{"formula": "In3AsP2", "sg": "Imm2", "case": "(010) surface", "xc": "r2SCAN", "surface energy γ [J/m²]": 0.65}